Calculated properties

Compound  Space group  System  Functional  Calculated Eg [eV]
RuWTa4  P4/mmm, tetragonal  -  HSE12s  0.00
Ag2Au  Cmcm  on the lattice of Ag2In  optB88-vdW  0.00
TbNaO2  I41/amd, tetragonal  -  HSE06  4.57
PtNi3O6  R3  +3% biaxial strain in the (0001) plane, other dimensions held  r²SCAN  0.57